Computed values

| formula | space group | method | result |
|---|---|---|---|
| lanthanum nickel platinum silicide La₂NiPtSi₂ | Pc, monoclinic | MACE-MPA-0 (machine-learned potential) | Hill shear modulus 29.65 GPa; modulus of elasticity (Hill average) 79.26 GPa; highest phonon frequency at q = 0 for the cell used in the calculation 290.9 1/cm; mixing enthalpy with respect to I41md LaNiSi and I41md LaPtSi 2.448 meV/atom; Poisson's ratio (Voigt–Reuss–Hill average) 0.337; speed of sound (longitudinal, polycrystalline) 3.995 km/s |
| In₃GaB₂Sb₆ | P3m1, trigonal | PET-OMat-S+D3(BJ) (machine-learned potential) | Hill shear modulus 18.99 GPa; modulus of elasticity (Hill average) 50.59 GPa; elastic stiffness c11 69.94 GPa; elastic stiffness c12 29.36 GPa; elastic stiffness c13 39.22 GPa; elastic stiffness c33 111.5 GPa |
| Li₆PO₅I | F-43m, cubic | DFT (PBEsol) | Hill shear modulus 36.64 GPa; modulus of elasticity (Hill average) 91.50 GPa; elastic stiffness c11 105.8 GPa; elastic stiffness c12 38.15 GPa; elastic stiffness c44 38.65 GPa |
| intermetallic Gd₅In | P4/mmm, tetragonal | SevenNet-0 (machine-learned potential) | Hill shear modulus 6.78 GPa; modulus of elasticity (Hill average) 19.23 GPa; elastic stiffness c11 45.89 GPa; elastic stiffness c12 36.36 GPa; elastic stiffness c13 35.24 GPa; elastic stiffness c33 43.81 GPa |
| K4STe | R-3m | PET-OMat-S (machine-learned potential) | Hill shear modulus 7.55 GPa; modulus of elasticity (Hill average) 19.43 GPa; elastic stiffness c11 24.01 GPa; elastic stiffness c12 10.33 GPa; elastic stiffness c13 10.72 GPa; elastic stiffness c33 25.07 GPa |
| intermetallic SrRhGa₆ | P4/mmm, tetragonal | PET-MAD-S 1.6 (machine-learned potential) | Hill shear modulus 32.99 GPa; modulus of elasticity (Hill average) 85.94 GPa; elastic stiffness c11 127.9 GPa; elastic stiffness c12 31.48 GPa; elastic stiffness c13 55.88 GPa; elastic stiffness c33 110.3 GPa |
| lead cadmium sulfide Pb₃CdS₄ | Pmmm, orthorhombic | GAM | Hill shear modulus 24.92 GPa; modulus of elasticity (Hill average) 63.81 GPa; Poisson's ratio (Voigt–Reuss–Hill average) 0.280; speed of sound (longitudinal, polycrystalline) 3.513 km/s; shear sound speed (polycrystalline) 1.942 km/s; θD from the mean sound velocity 214.5 K |
| Ga₃AlSb₂As₂ | Amm2, orthorhombic | MACE-MPA-0 (machine-learned potential) | Hill shear modulus 27.94 GPa; modulus of elasticity (Hill average) 71.36 GPa; highest phonon frequency at q = 0 for the cell used in the calculation 306.1 1/cm; mixing enthalpy with respect to Amm2 Ga₃AlSb₄ and Amm2 Ga₃AlAs₄ 26.05 meV/atom; Poisson's ratio (Voigt–Reuss–Hill average) 0.277; hardness (Vickers, empirical estimate) 4.218 GPa |